Simulation summary

* N vacancy near the interface of Si$_{3}$N$_{4}$ on polar Al$_{0.25}$Ga$_{0.75}$N surfaces, 1.2 Å into the amorphous Si3N4 from interface 1, the metal face, (0001), of Al0.25Ga0.75N against Si3N4, at a site bonded to 1 Ga + 2 Si: HSE06 (remark: one site in one model; shallow levels aren't counted) energetically favoured charge state with E$_{F}$ at the top of the Al$_{0.25}$Ga$_{0.75}$N valence band 3 e, stable charge state at the CBM of Al$_{0.25}$Ga$_{0.75}$N -1 e
* near-interface O vacancy in Al$_{2}$O$_{3}$/Al$_{0.25}$Ga$_{0.75}$N(0001), depth 0.8 Å in a-Al$_{2}$O$_{3}$ from interface 1 with the Ga face (0001) of Al$_{0.25}$Ga$_{0.75}$N: r2SCAN (remark: one site in one model; shallow levels aren't counted; a nearby site is lower; a lower state of another sort isn't counted; a lower structure may be missing) energetically favoured charge state with E$_{F}$ at the top of the Al$_{0.25}$Ga$_{0.75}$N valence band 2 e, stable charge state at the CBM of Al$_{0.25}$Ga$_{0.75}$N 0.00 e